At the PET-OMat-S (machine-learned potential) level, chalcopyrite AlCuTe2 ((001)-plane biaxial strain: -1.6%) shows a volume per atom of 27.6 Å³ per atom. According to DFT (PBEsol), YGaF6 (Fm-3m) (-2% biaxial strain in the (001) plane) has a static k value of 6.3.